Computed values

orthorhombic Ti₂NbHfO₈ (Immm, no. 71), neutral Va_O defect (next to 1 Nb and 2 Ti), 36-atom cell, μ_i = μ_i(pure element) by r²SCAN+rVV10 (remark: doubtful: it includes the strain energy of another functional's geometry) => defect formation enthalpy ΔH_f 6.3 eV
Ag3In5Sn (Cm), neutral Ag vacancy (next to 2 Ag, 6 In and 2 Sn), 27-atom cell, from the pure elements by SCAN+rVV10 (remark: doubtful: it includes the strain energy of another functional's geometry) => defect formation enthalpy ΔH_f 0.0 eV